{"formula": "Cd3Te2Se", "sg": "Cc", "case": "(0 1 0) facet, Cd termination above Te, from the bulk band edges", "xc": "HSE06", "electron affinity (EA) [eV]": 4.39}
{"formula": "Sr6MnIn(BO3)6", "sg": "P-1", "case": "(1 -1 2) facet, O termination above O, 2 O, B and Sr, from the bulk band edges", "xc": "r2SCAN+U", "electron affinity (EA) [eV]": 3.93}
{"formula": "MgP2O6", "sg": "C2/c", "case": "(110) surface, ending in O over P, from the bulk band edges", "xc": "HSE06", "electron affinity (EA) [eV]": 3.62}
{"formula": "MoSb2O6", "sg": "P-1", "case": "(1 -1 0) facet, O termination above MoSb2, O and 2 O, from the bulk band edges", "xc": "HSE06", "electron affinity (EA) [eV]": 4.54}
{"formula": "Ca2CuF8", "sg": "C2/m", "case": "(1 1 0) facet, F termination above F and Cu, from the bulk band edges", "xc": "HSE06", "remark": "The electron affinity lies outside the usual range, so it may be wrong", "electron affinity (EA) [eV]": 8.91}
{"formula": "Mg2PdO4", "sg": "Cmmm", "case": "(201) surface, ending in O over Mg2PdO2, from the bulk band edges", "xc": "r²SCAN", "electron affinity (EA) [eV]": 4.05}
{"formula": "bixbyite indium oxide", "sg": "Ia-3", "case": "(2 0 1) facet, half a layer of O termination above O (out of InO2), In, InO (out of InO2), half a layer of O and O, from the bulk band edges", "experiment": "In2O3 (Ia-3): electron affinity 4.45 eV", "xc": "r²SCAN", "electron affinity (EA) [eV]": 5.43}
{"formula": "ordered Mg0.5Cd0.5GeAs2", "sg": "I-4", "case": "(1 0 1) facet, half a layer of As termination above Mg, from the bulk band edges", "xc": "HSE06", "electron affinity (EA) [eV]": 3.74}